Compound, Space group, Theory, Net moment [μB per atom]
Ag2SiTe3, #36, r²SCAN+rVV10, 0.0